Simulation summary

At the RPBE level, the (111) face-centered cubic cobalt surface (18.3 Å slab) shows a mean density of states in a window of roughly ±0.2 eV centred on E_F of 1.096 states/eV per atom, a spin polarisation in the vicinity of the Fermi level of -71.79 % and a maximum atom-resolved spin moment of 1.818 μB.

According to DFT (PBEsol), the (010) BCTi2 surface (space group P2_1/m, #11) (9.1 Å slab) has a mean density of states in a window of roughly ±0.2 eV centred on E_F of 0.513 states/eV per atom.

At the PBE+D3(BJ) level, the (100) Al4Sr surface (space group I4/mmm, #139) (8.9 Å slab) (remark: doubtful) shows a mean density of states in a window of roughly ±0.2 eV centred on E_F of 0.415 states/eV per atom.

At the DFT (PBEsol) level, a slab model of the (100) surface of PSnSr (approximately 9 Å thick, indexed in the unit cell of the ordered structure) shows a mean density of states in a window of roughly ±0.2 eV centred on E_F of 0.335 states/eV per atom.